First-principles data

* Zn₃S₂Te (P3m1, no. 156), -1.5% (0001) biaxial strain, out-of-plane dimension fixed: PBEsol0 computed band gap 1.84 eV